{"compound": "amorphous InGaZnO4 of low density (5.24 g/cm³)", "system": "O atom (bonded to 2 In and 2 Zn; 3.19 Å from the defect) at an O vacancy holding one H (charge -1; as H on metal; the missing O was bonded to 2 In and 2 Zn; nearest metals Zn at 2.1 Å, In at 2.2 Å, In at 2.3 Å, Zn at 2.3 Å and Ga at 3.4 Å)", "method": "r²SCAN", "remark": "not checked against measurements; a learned potential made the glass; it may ionize in a larger cell; metals trap two of the electrons, and in HSE06 such forms are almost never as stable as charge +1; without the cell's charged background, about 0.2 eV higher per unit of positive charge; with the core hole its sign may differ", "initial-state O 1s binding-energy shift (relative to its element's mean in the defect-free film) [eV]": 0.21, "initial-state O 1s binding-energy shift (relative to the same atom without the defect) [eV]": -0.12}